Calculated properties

clean W(110), SiH2I2 adsorbed on a full inhibitor layer of butanethiol (bound by BuSH → C4H9S* + ½ H2; 6.1 per nm²), less one molecule per cell,, lateral cell area 1.48 nm², under 10 Pa of gas
functional: transition-state theory on optB88-vdW//r²SCAN+rVV10
remark: not checked against measurements; the reference layer relaxed to a lower form; with estimated vibrations
log10(equilibrium coverage) of the molecularly adsorbed species at 400 °C, as a fraction of sites and with reactions neglected: -9.7

clean TiN (100) facet, tricarbonyl(cycloheptatriene)molybdenum adsorbed on a full inhibitor layer of acetylacetone (enol) (bound by Hacac → C5H7O2* + ½ H2; 3.4 per nm²), lateral cell area 1.78 nm², under 10 Pa of gas
functional: transition-state theory on rev-vdW-DF2//r²SCAN+rVV10
remark: not checked against measurements; its electronic state is in doubt; with estimated vibrations
log10(equilibrium coverage) of the molecularly adsorbed species at 250 °C, as a fraction of sites and with reactions neglected: -9.9

bare Cu(111), (benzene)(1,3-cyclohexadiene)ruthenium adsorbed on a full inhibitor layer of butanethiol (bound by BuSH → C4H9S* + ½ H2; 6.1 per nm²), 1.48 nm² cell, gas at 10 Pa
functional: transition-state theory on rev-vdW-DF2//r²SCAN+rVV10
remark: not checked against measurements; with estimated vibrations
log10(equilibrium coverage) of the molecularly adsorbed species at 250 °C, as a fraction of sites and with reactions neglected: -11.5

a-SiO₂ slab with 4.1 surface OH per nm², GaCl3 adsorbed on a full inhibitor layer of (dimethylamino)trimethylsilane (bound by SiMe3(NMe2) + H* → SiC3H9* + C2H7N; 2.8 per nm²), less one molecule per cell,, lateral cell area 1.45 nm², under 10 Pa of gas
functional: transition-state theory on r²SCAN+rVV10
remark: not checked against measurements; one patch of a glass that a learned potential made; the slab has a lower form; with estimated vibrations
log10(equilibrium coverage) of the molecularly adsorbed species at 250 °C, as a fraction of sites and with reactions neglected: -2.9